First-principles data

| compound | symmetry | system | method | remark | result |
|---|---|---|---|---|---|
| corundum-type Cr2O3 | - | under biaxial strain of +0.5% in the (0001) plane | rigid-ion Morse (force field) | - | strain energy 0.618 meV/atom; half-trace of the in-plane stress tensor (compression negative) 2.011 GPa |
| double perovskite MgO6Sr2W | I4/m | +0.8% uniaxial strain parallel to [001] | PBE | - | strain energy 0.438 meV/atom; uniaxial tensile stress (negative in compression) 1.349 GPa |
| orthorhombic GeSi9W5 | Imm2 | -2.4% uniaxial strain parallel to [010] | PET-OMAD-S (machine-learned potential) | - | strain energy 8.411 meV/atom; uniaxial tensile stress (negative in compression) -8.360 GPa |
| tetragonal O6SnSr2Ti | I4/m | +2% uniaxial strain parallel to [001] | rigid-ion Morse (force field) | doubtful | strain energy 2.877 meV/atom; uniaxial tensile stress (negative in compression) 3.495 GPa |